With harmonic transition-state theory on optB88-vdW//rev-vdW-DF2, we obtain for splitting of RuO(C2H4)F3* into co-products RuOF3* and C2H4* on the (0001) face of ruthenium (remark: the same calculation in rev-vdW-DF2 missed its lab check on barriers; only an estimate, as no saddle converged; further bonds break past the saddle) a log₁₀ of the forward rate constant kf (s⁻¹) at 200 °C of 8.8, a log₁₀ of the forward rate constant kf (s⁻¹) at 300 °C of 9.5, a log₁₀ of the forward rate constant kf (s⁻¹) at 400 °C of 10.1 and a log10 of the site-normalized backward rate constant in s⁻¹ at unit coverages, 300 °C of 5.5. Calculations on the reaction MoCp(CO)2(NO)* → MoCp(CO)(NO)* + CO* on Mo(111) with harmonic transition-state theory on r2SCAN+rVV10//rev-vdW-DF2 (remark: the same calculation in rev-vdW-DF2 missed its lab check on barriers; it probably has a faster way to split) yield a log₁₀ of the forward rate constant kf (s⁻¹) at 200 °C of 11.8, a log₁₀ of the forward rate constant kf (s⁻¹) at 300 °C of 12.0, a log₁₀ of the forward rate constant kf (s⁻¹) at 400 °C of 12.2, a log10 of the site-normalized backward rate constant in s⁻¹ at unit coverages, 300 °C of 10.0 and a log10 of the reactive sticking probability at 300 °C of 0.0. With harmonic transition-state theory on r2SCAN+rVV10//rev-vdW-DF2, we obtain for the elementary step RhCl(PF3)2* → RhCl(PF3)* + PF3* on Rh(111) at an Cl precoverage of 2.5 nm⁻² (surface cell area 1.57 nm²) (remark: the same calculation in rev-vdW-DF2 missed its lab check on clean surfaces' barriers; it may split as it lands; no saddle, as the path falls straight to the products; the slab's lower magnetic state isn't used; may be too fast, as any rise to the separated fragments isn't counted) a log₁₀ of the forward rate constant kf (s⁻¹) at 200 °C of 13.0, a log₁₀ of the forward rate constant kf (s⁻¹) at 300 °C of 13.1 and a log₁₀ of the forward rate constant kf (s⁻¹) at 400 °C of 13.1. With harmonic transition-state theory on rev-vdW-DF2, we obtain for N2H4* dissociation to 2 NH2* on Ir(211) (remark: this method missed its lab check on barriers) a log₁₀ of the forward rate constant kf (s⁻¹) at 200 °C of 12.2, a log₁₀ of the forward rate constant kf (s⁻¹) at 300 °C of 12.4, a log₁₀ of the forward rate constant kf (s⁻¹) at 400 °C of 12.6, a log10 of the site-normalized backward rate constant in s⁻¹ at unit coverages, 300 °C of -9.3 and a log10 of the reactive sticking probability at 300 °C of 0.0.